Calculated properties

* indium gallium oxide (amorphous, 1 In per 5 Ga), O atom (bonded to 1 In and 2 Ga; 2.22 Å from the defect) at an O vacancy holding one H (charge -1; as H on metal; the missing O was bonded to 1 In and 2 Ga; nearest metals Ga at 1.3 Å, Ga at 1.8 Å, In at 2.4 Å, Ga at 3.1 Å and Ga at 3.6 Å): LAK on r²SCAN geometries (remark: such values missed their lab check; a learned potential made the glass; the structure isn't a minimum in HSE06; it may ionize in a larger cell; metals trap two of the electrons, and in HSE06 such forms are almost never as stable as charge +1) ¹⁷O quadrupolar coupling constant C_Q 4.42 MHz
* layered hexagonal (held flat) Al0.67Sc0.33N with C on 2.08% of the anion sites and O on 2.08% of the anion sites, stress-free, one quasi-random Al32Sc16CN46O cell: HSE06 on r²SCAN+rVV10 geometries (remark: this method missed its lab check) computed band gap (counting any defect levels) 2.36 eV
* indium zinc oxide (amorphous, 1 In per 2 Zn), O atom (bonded to 2 In and 2 Zn at 2.01 to 2.19 Å), defect-free, quenched sample 7: r2SCAN (remark: such values missed their lab check; a learned potential made the glass; the sign means little, as η is near 1) ¹⁷O quadrupolar coupling constant C_Q -3.24 MHz, asymmetry parameter of the nuclear quadrupole interaction 0.90
* gas-phase dissociation MnCp(CO)2(PH3) → MnCp(CO)(PH3) + CO: B2GP-PLYP-D3(BJ)//ωB97X-D3(BJ) (remark: not checked against measurements; the double hybrid and the other functionals disagree; a ground state's spin is unsure; spin-contaminated) energy required to break the bond at T = 0 K 3.64 eV
* TaI5 on the CH3-modified TaSi2(10-12) slab (silicon termination, initial CH3 surface density 6.5 per nm²), 1.53 nm² cell: rev-vdW-DF2 (remark: the surface itself rearranges; an adsorbed state may be short-lived) r_max(Ta–I), adsorbate-internal bonds 2.75 Å
* InAl3P4 (space group P-43m, cubic), In-site Zn, an ordered alloy, in the growth that favours it most, with chemical potentials relative to the elements of -0.2 eV for Zn and -0.36 eV for In: r²SCAN with HSE06 band edges (remark: not checked against measurements) formation energy (charge +1, Fermi level at VBM) 1.54 eV, formation energy (charge 0, Fermi level at VBM) 1.15 eV, formation energy (charge -1, Fermi level at VBM) 1.34 eV, defect formation energy at mid-gap 0.14 eV
* rutile (TiO2), Ti-site Ga, net spin 2 μB at charge +1 and 1 μB at charge 0: HSE06 (remark: depends on the cell's size; the host itself traps this carrier about as well) charge-state transition level (0/1+) referenced to the VBM 0.29 eV, charge-state transition level (0/1+) under the CBM 3.13 eV
* Si-Ge bond oxidation in an aqueous medium with HO2⁻ as the oxidant (SiGe represented by a SiH2(GeH3)-GeH3 cluster), no further explicit waters, etchant at 1 mol/L, an alternative to the lowest path found, multistep oxidation: DLPNO-CCSD(T)/CBS//B3LYP-D4 plus ωB97M-V/SMD solvation (remark: this method missed its lab check; rough, as a constrained structure stands in for a saddle; with so few waters the barrier may be far off; ωB97M-V's barriers for Ge and SiGe are far above those from measured etch rates) overall free-energy barrier ΔG‡ (25 °C, largest climb from the reactants or any earlier minimum) 37.8 kJ mol⁻¹
* theta-Al2O3 (space group C2/m), Si on Al's site next to Si on Al's site, charge -1, spin 1/2, on the Al site with 4 O at a mean 1.77 Å and the Al site with 6 O at a mean 1.93 Å, about Cs symmetry, nucleus: Si with 3 O at 1.67 to 1.70 Å and 1 Si at 2.23 Å, part of the defect and with the most spin: PBEsol on HSE06 geometries (remark: this charge is never the stable one; the isotropic part lacks core polarization) ²⁹Si Fermi contact term -95.7 MHz, ²⁹Si anisotropic hyperfine parameter b (with A∥ = a + 2b) -16.5 MHz
* low-density a-InGaZnO4 model with ρ = 5.53 g·cm⁻³, O atom (neighbours Zn at 1.91 Å (which has 3 O), Ga at 1.93 Å (4 O), Zn at 2.12 Å (4 O), In at 2.26 Å (5 O); 2.48 Å from the defect) at an O vacancy (charge +2; the missing O was bonded to 2 In and 1 Zn; nearest metals In at 2.2 Å, In at 2.4 Å, Zn at 2.6 Å, Zn at 3.7 Å and Zn at 3.7 Å), 1 eV broadening, energy scale calibrated to ZnO's measured peak: LAK with a full core hole on r²SCAN geometries (remark: not checked against measurements; a learned potential made the glass) O K-edge absorption cross section at the 1st of 2 peaks 1.31 Mb, oxygen K-edge photoabsorption cross section at peak 2 of 2 0.74 Mb
* interstitial Rh in amorphous Zr2Al2O7, mean over cells' lowest sites: r2SCAN (remark: not checked against measurements; a learned potential made the glass) charge-state transition level (2+/3+) referenced to the VBM 1.34 eV, charge-state transition level (1+/2+) referenced to the VBM 1.73 eV, charge-state transition level (1−/1+) referenced to the VBM 2.91 eV
* α-cristobalite SiO2(101) slab bearing 4.9 single silanols (≡Si-OH) per square nanometer of surface, band of the O-H stretch of weakly hydrogen-bonded OH bonded to Si (the higher in wavenumber of 2 such; 2 modes per cell) at the reacting site after the step O-H* + HfCp2Me2 → O-Hf(C5H5)2Me* + CH4, 1.6 nm² cell: r²SCAN+rVV10 (remark: such values missed their lab check in r2SCAN+rVV10; the product may have lower forms) position of the band's lowest-lying mode in the harmonic approximation 3714 cm⁻¹, highest harmonic normal-mode frequency within the band 3727 cm⁻¹, harmonic IR band position for out-of-plane polarization 3726 cm⁻¹, harmonic vibrational frequency (E ∥ surface) 3720 cm⁻¹